Computed values

compound; system; method; remark; result
CH4(ads) → CH3(ads) + H(ads) on Al/Cu-terminated θ-CuAl2(101); -; r2SCAN+rVV10//rev-vdW-DF2; the same calculation in rev-vdW-DF2 missed its lab check; "Ea from the adsorbed reactant 1.53 eV; ETS − E(gas-phase reactant) 1.40 eV"
reaction [CH3][N]1[SiH]2[N]([CH3])[C]12[CH3]* → cyclo[C(CH3)(NCH3)N(CH3)SiH]* on Co(0001); -; optB88-vdW//rev-vdW-DF2; "the same calculation in rev-vdW-DF2 missed its lab check; the path may rise further; it probably has a faster way to split; only an estimate, as no saddle converged; further bonds break past the saddle"; "Ea from the adsorbed reactant 1.01 eV; ETS − E(gas-phase reactant) -2.32 eV"
the reaction MoO2Br2* → MoOBr2* + O* on Si-terminated tetragonal MoSi2(112) precovered with 7.3 H per nm²; 1.24 nm² cell; r2SCAN+rVV10//rev-vdW-DF2; "the same calculation in rev-vdW-DF2 missed its lab check on clean surfaces' barriers; the surface itself rearranges; the layer rearranges into a higher form than its reference, and a lower one may exist"; "Ea from the adsorbed reactant 0.77 eV; ETS − E(gas-phase reactant) -2.63 eV; ΔEa,app (covered − clean), with gas-phase reference states 0.69 eV"
Si2Cl6(a) → SiCl2SiCl3(a) + Cl(a) on Si-terminated Mo3Si(110) predosed to a coverage of 14.8 F atoms/nm²; 1.35 nm² of surface per periodic cell; RPBE//rev-vdW-DF2; "the surface itself rearranges; the layer rearranges into a lower form than its reference; the layer has a lower arrangement that the search missed; counts from the reactant's rearranged layer; the top may be too high, as its layer is in a higher form than the reactant's; may include a further rebuilding of the surface; a lower path may have been missed; the reactant is unbound in this method, so this means little"; Ea from the adsorbed reactant 4.10 eV
c-[C(CH2C)CHCHCHCH]* → CHCHCHCHCCH2C* on Ir(100); -; RPBE//rev-vdW-DF2; -; Ea from the adsorbed reactant 1.13 eV
reaction Rh(Me-amd)(CO)2* → Rh(CH3NC(CH3)NCH2)(CO)2* + H* on Rh(111) precovered with 5.1 C2H5 per nm²; 1.57 nm² cell, Me-amd: N,N'-dimethylacetamidinate; RPBE//rev-vdW-DF2; "a ligand is bound by another atom than usual; the reactant is unbound in this method, so this means little"; Ea from the adsorbed reactant 1.48 eV
cyclo[CH2CH2CHCHCHCHCHCH]* → cyclo[CH2CHCHCHCHCHCHCH]* + H* step on η2-CuAl(001) (Al/Cu termination, axes b < c < a); -; optB88-vdW//rev-vdW-DF2; the same calculation in rev-vdW-DF2 missed its lab check; "Ea from the adsorbed reactant 1.29 eV; ETS − E(gas-phase reactant) -1.50 eV"
loss of SiI2 from cyclo[C(CH2CH3)(SiI2)CHCHCHCH](a) to give EtCp(a) + SiI2(a) on CoSi2 (Co/Si-terminated (110) surface); -; r2SCAN+rVV10//rev-vdW-DF2; the same calculation in rev-vdW-DF2 missed its lab check; Ea from the adsorbed reactant 1.08 eV
the reaction SiH3CH3* → SiH2CH3* + H* on Ni/Si-terminated NiSi(111) precovered with 1.9 (Cp) per nm²; 1.54 nm² cell; RPBE//rev-vdW-DF2; an adsorbed state may be short-lived; Ea from the adsorbed reactant 0.34 eV
*BH2N(C(CH3)(NCH3))(CH3) → *Me-amd + *BH2 over Ni(111); Me-amd: N,N'-dimethylacetamidinate; rev-vdW-DF2; "this method missed its lab check; a lower, chelated state may have been missed"; Ea from the adsorbed reactant 0.88 eV
elementary step TiF4* → TiF3* + F* on the Al-terminated (110) surface of Al3Ti at a preadsorbed Al coverage of 17.1 nm⁻²; 1.4 nm² of surface per periodic cell; r2SCAN+rVV10//rev-vdW-DF2; "the same calculation in rev-vdW-DF2 missed its lab check on clean surfaces' barriers; a structure isn't fully relaxed; DFT didn't follow the whole path"; "Ea from the adsorbed reactant 0.12 eV; ETS − E(gas-phase reactant) -0.64 eV"
elementary step CH3CH2OH* → CH3CHOH* + H* on CH3-covered Ru(0001) with 5.9 preadsorbed CH3 per nm²; 1.02 nm² of surface per periodic cell; RPBE//rev-vdW-DF2; the reactant is unbound in this method, so this means little; Ea from the adsorbed reactant 1.18 eV